Formula & System & Method & Remark & Distance between Ir and C [angstrom] & Ir(center)–Cl(ligand) distance [angstrom] & Bond angle ∠(C–Ir–Cl) [deg] & Chlorine–iridium–chlorine angle [deg] \\
\hline
gaseous IrMeCl2⁺ & quartet, cation of: dichloro(methyl)iridium & ωB97X-D3(BJ) & a ground state's spin is unsure & 2.046 & 2.155 & 99 & 159 \\